When interstitial He at the Si-core 90° Lomer dislocation in SiC in F-43m (Burgers vector 1/2⟨110⟩, line along ⟨110⟩, glide plane (001), core structure: 5/7 ring, one defect per 12.3 Å of line) is calculated with r²SCAN (remark: the crystal between the cell's cores is strongly sheared), the distance from He to its nearest atom (at the core, charge 0) is 2.28 Å, the Löwdin charge of He (at the core, charge 0) is 0.08 e, the distance of its best site from the core's centre (charge 0) is 1.0 Å and the excess Voronoi volume of its best site in the clean core (charge 0) is 16.9 %.
We ran PBEsol on interstitial He at the ⟨100⟩ edge dislocation in Mo in Im-3m (Burgers vector ⟨100⟩, line along ⟨011⟩, glide plane (011), one defect per 8.9 Å of line) and found that its distance from He to its nearest atom (at the core) is 1.82 Å, its Löwdin charge of He (at the core) is 0.16 e, its distance of its best site from the core's centre is 0.9 Å and its excess Voronoi volume of its best site in the clean core is 13.5 %.